| Crystal | Space group | Case | Theory | Remark | Result |
|---|---|---|---|---|---|
| cubic TiZnH6 | #225 | - | DFT (PBEsol) | - | lowest optical phonon at the zone centre (negative if imaginary) -781.2 cm⁻¹ |
| trigonal BiRb3As6Se12 | #147 | - | HSE06 hybrid DFT | - | calculated smallest direct gap 2.396 eV; hole mass (harmonic mean over directions) 2.031 m_e |
| tetragonal CdMgLi2As2 | #115 | - | MACE-MPA-0+D3(BJ) (machine-learned potential) | - | bulk modulus 59 GPa |
| CdHgZn2S4 | Ama2 | - | DFT (PBEsol) | - | formation energy -0.59 eV/atom |
| hexagonal WMnP2 | #194 | - | r2SCAN meta-GGA | doubtful | volume 13.8 Å³/atom |
| tetragonal LuNaO2 | #141 | - | MACE-MPA-0 (machine-learned potential) | - | volume 13.0 Å³/atom |
| tetragonal MnCaSb2 | #129 | - | WC | doubtful: it includes the strain energy of another functional's geometry | formation energy -0.43 eV/atom |
| BiS2 | C2/m | - | MACE-MPA-0+D3(BJ) (machine-learned potential) | - | volume 25.8 Å³/atom |
| orthorhombic FeMgLiO3 | #44 | - | r2SCAN meta-GGA | - | formation energy -2.30 eV/atom |
| rhombohedral PbIn2CaCl6 | #146 | - | DFT-LDA | doubtful | mean electron effective mass 1.29 m_e |
| Pd3FePt4 | P4/mmm | - | PET-OMat-S (machine-learned potential) | - | volume 15.1 Å³/atom |
| trigonal Mo2SnSe4Te2 | #156 | - | HSE06 hybrid DFT | doubtful: it includes the strain energy of another functional's geometry | formation energy -0.29 eV/atom |
| trigonal ZrSn2S3Te3 | #156 | - | rev-vdW-DF2 | - | volume 27.1 Å³/atom |
| monoclinic CdPb2S2Se | #12 | - | DFT-LDA | doubtful: it includes the strain energy of another functional's geometry | energy relative to the Imm2 order -1.447 meV/atom |
| ScRhSnAl4 | P4/mmm | - | PET-OMat-S (machine-learned potential) | - | elastic constant C44 34.61 GPa; Poisson's ratio (Hill average) 0.295; longitudinal speed of sound in a polycrystal 5.593 km/s; transverse speed of sound in a polycrystal 3.014 km/s; elastic Debye temperature 380.7 K |
| cubic HgRb2F6 | #225 | uniaxial strain ε = +0.8% along [001] | PET-OMat-S (machine-learned potential) | - | volume 19.9 Å³/atom |